| Formula | Case | Functional | Remark | Specific resistance added to the clean boundary's [fΩ m²] | Specific resistance [fΩ m²] | Mean electron reflection probability [%] | Landauer conductance per area [×10¹⁵ S/m²] |
|---|---|---|---|---|---|---|---|
| cobalt substituting for Al at the Σ3 (112)[1-10] symmetric tilt grain boundary in L1₂ Al3Sc | segregant areal density 1.22 nm^-2 | LDA + Landauer transport | the same calculation in r2SCAN missed its lab check on pure metals' clean boundaries; what a magnetic solute adds depends strongly on the functional; the functionals differ on the solute's moment; may not be converged; its magnetic state is unsure | 0.42 | 2.16 | 54.9 | 0.2541 |
| N at the coherent Σ3 (112)[1-10] twin STGB of W (bcc) | interstitial, 8.13 solute atoms/nm² | LAK + Landauer transport | the same calculation in r2SCAN missed its lab check on pure metals' clean boundaries; may not be converged | 0.28 | 1.38 | 50.3 | 0.3635 |
| Mg-doped Σ27 (115)[1-10] symmetric tilt grain boundary in fcc Cu | taking the place of copper atoms, 1.0 solute atoms per square nanometre | PBEsol + Landauer transport | the same calculation in r2SCAN missed its lab check on pure metals' clean boundaries; may depend on the cell's size; may not be converged; the boundary changed form in its last relaxation | 0.006 | 0.127 | 12.6 | 0.9902 |
| Co_Ni substitutional defect at the (111) twin boundary of MnP-type NiSi | segregant areal density 0.88 nm^-2 | r2SCAN + Landauer transport | this method missed its lab check on pure metals' clean boundaries; the solute hardly binds there; the solute's site lies off the boundary plane; may not be converged | 0.040 | 1.59 | 49.4 | 0.3098 |